Simulation summary

Within RPA@r2SCAN, Zr4Se3S (I4mm) is found to have an enthalpy of mixing ΔH_mix from the P4/nmm end members ZrS and ZrSe of 22.28 meV per atom. Within DFT-PBEsol, SSeZr2 (Imma, orthorhombic) (remark: doubtful) is found to have an enthalpy of mixing ΔH_mix from the P4/nmm end members ZrS and ZrSe of 28.28 meV per atom.